Calculated properties

We ran transition-state theory on rev-vdW-DF2//r2SCAN+rVV10 (no better than guessing on published processes) on the initial uptake of bis(ethylcyclopentadienyl)ruthenium after the inhibitor butanethiol (100 Pa; a layer with a one-molecule gap in each cell wherever it stays) on wurtzite CoO(0001) with 5.7 bridging OH per nm² (a model of cobalt's native oxide) versus methylated amorphous SiO2 (a model of SiOCH), with 2.8 Si-CH3 and 1.4 OH per nm² (precursor partial pressure 10 Pa) (remark: this method missed its lab check on sticking probabilities; first steps on ideal surfaces, not a film's selectivity; one patch of a glass that a learned potential made; the limits are for a further step that takes 1 s or no time; the slab may have a lower form; this approach missed its lab check on selectivity; this method nearly closes the oxide's gap; uptake on SiOCH may be too high; uptake on oxidised Co may be too low) and found that its lower limit of log10(uptake rate on oxidized Co / uptake rate on SiOCH) at 150 °C is -19.1 and its upper limit of lg(R_Co,ox/R_SiOCH) at T = 150 °C is -16.2.